r²SCAN gives a missing O atom near the interface of noncrystalline Al2O3 with the β-Ga2O3(-201) surface (3-coordinated site (all Al) in amorphous Al2O3, 1.9 Å away from interface 2) (remark: one site in one model; one charge is only metastable; a lower structure may be missing; the same calculation in HSE06 missed its lab check) an ε(+2/+1) − E_VBM(β-Ga2O3) of 4.34 eV and an ε(+2/0) − E_VBM(β-Ga2O3) of 3.74 eV.